First-principles data

- Ga3PAs2 [P3m1], at 4 GPa: HSE06@PBE calculated smallest direct gap 1.388 eV